We ran LAK on r2SCAN geometries on an O atom (bonded to 2 In, 1 Ga and 1 Zn; 3.46 Å from the defect) at interstitial H (charge -1; as H on metal; nearest metals Zn at 1.6 Å, Zn at 1.7 Å, In at 3.2 Å, In at 3.2 Å and Ga at 3.3 Å) in non-crystalline InGaZnO4 (remark: such values missed their lab check; a learned potential made the glass; usually not the lowest form at this charge) and found that its quadrupole coupling C_Q of ¹⁷O is -1.60 MHz.